Simulation summary

tetragonal GeHfTi in I4/mmm, #139 | r2SCAN+SOC | formation energy from the elements -0.73 eV/atom